Q: What does optB88-vdW//rev-vdW-DF2 give for Ta(CH3)(NH3)Cl2* decomposition to Ta(CH3)Cl2* and NH3* over the N-terminated (10-11) facet of epsilon-TaN (remark: the same calculation in rev-vdW-DF2 missed its lab check; no saddle was found on the path)?
A: The ΔE_max of the proposed path vs. adsorbed reactant is 0.54 eV.

Q: What does RPBE//rev-vdW-DF2 give for Mo(CO)2(NO)(a) → Mo(CO)2(a) + NO(a) on the molybdenum (110) surface (remark: the barrier may be far too high, as the path may not begin at the reactant's lowest pose; no saddle, as the path falls straight to the products)?
A: The ΔE_max of the proposed path vs. adsorbed reactant is 0.73 eV.

Task: estimate the rev-vdW-DF2 result for the reaction MoCl4* → MoCl3* + Cl* on Si-terminated Mo3Si(110) precovered with 8.9 Si per nm² (1.35 nm² cell) (remark: this method missed its lab check on clean surfaces' barriers; no saddle was found on the path).
Answer: ΔE_max of the proposed path vs. adsorbed reactant 0.00 eV, maximum energy along the proposed reaction path, relative to the gas-phase reactant -2.28 eV and shift in the gas-referenced energy maximum of the proposed path relative to the clean surface 0.88 eV

Q: What does r²SCAN+rVV10//rev-vdW-DF2 give for Si2H6* dissociation into SiH3SiH2* and H* on Si-terminated NbSi2(10-12) with 9.1 preadsorbed Cl atoms per nm² (1.53 nm² cell) (remark: the same calculation in rev-vdW-DF2 missed its lab check on clean surfaces' barriers; the surface itself rearranges; the layer rearranges into a lower form than its reference; an adsorbed state may be short-lived; it may split as it lands; the layer has a lower arrangement that the search missed; counts from the reactant's rearranged layer; the top may be too high, as its layer is in a higher form than the reactant's; the search may have missed a lower arrangement of the layer; may include a further rebuilding of the surface; the barrier may be far too high, as the top wasn't joined to the reactant; getting through the layer probably has a higher barrier; no saddle, as the path falls straight to the products)?
A: The ΔE_max of the proposed path vs. adsorbed reactant is 1.04 eV.